Calculated properties

1. GaAs(110), with one OH on each top Ga and one H on each top As, etch step *Ga + *OH + HBr(g) → *Ga-Br + H2O(g) (HBr turning OH into H2O), 1.35 nm² cell: transition-state theory on r2SCAN+rVV10 (remark: not checked against measurements; a higher saddle may lie on the way; the saddle covers only a later part of the step; the surface is metastable, as it has a lower form) log10 of the rate constant in reciprocal seconds for surmounting the barrier from the start of the path, at 25 °C 10.6, log10 of the rate constant in reciprocal seconds for surmounting the barrier from the start of the path, at 250 °C 11.3, log10 of the rate constant in reciprocal seconds for surmounting the barrier from the start of the path, at 600 °C 11.6
2. Σ41 (910)[001] symmetric tilt grain boundary in bcc Ta: DFT-PBEsol (remark: the same calculation in r2SCAN missed its lab check; a lower structure may exist) E<sub>GB</sub> 1.041 J m-2
3. elementary step C<sub>2</sub>H<sub>5</sub>* + * → C<sub>2</sub>H<sub>4</sub>* + H* on W(110): harmonic transition-state theory on optB88-vdW//rev-vdW-DF2 (remark: the same calculation in rev-vdW-DF2 missed its lab check on barriers) log10 of the forward rate constant in s⁻¹ at 200 °C 10.7, log10 of the forward rate constant in s⁻¹ at 300 °C 11.1, log10 of the forward rate constant in s⁻¹ at 400 °C 11.4, log10 of the backward rate constant in site⁻¹ s⁻¹ at 300 °C and unit coverages 5.1
4. gas-phase dissociative electron attachment e⁻ + Ti(NH2)2(NMe2) → Ti(NH2)2 + NMe2⁻: CCSD(T)//ωB97X-D3(BJ) (remark: not checked against measurements) 0 K thermochemical threshold energy 3.35 eV